Calculated properties

r2SCAN+rVV10 run on hydroxylated m-ZrO2(-111) with 4.5 bridging OH/nm², band of the rock of CH3 bonded to Si (mixed with the antisymmetric Si-C stretch of CH3 bonded to Si; the 2nd highest in wavenumber of 3 such; 2 modes per cell) at the reacting site after the step O-H* + SiMe3(NMe2) → O-SiMe3* + HNMe2, simulation cell of 1.3 nm² (remark: such values missed their lab check in r2SCAN+rVV10; the product may have lower forms) finished: intensity-weighted centroid of the harmonic frequencies = 757 cm⁻¹, harmonic frequency with H replaced by D = 620 cm⁻¹
detailed balance with unit sticking on r2SCAN+rVV10//rev-vdW-DF2 run on Al(C2H5)2Cl adsorbate on γ-phase TiAl(110) with Al termination (remark: the same calculation in rev-vdW-DF2 missed its lab check on binding energies; some starts fell apart, so it may be short-lived; the slab's lower magnetic state isn't used) finished: log10 of the rate constant for desorption in s⁻¹ at 200 °C = 1.2, log10 of the rate constant for desorption in s⁻¹ at 300 °C = 4.1, log10 of the rate constant for desorption in s⁻¹ at 400 °C = 6.2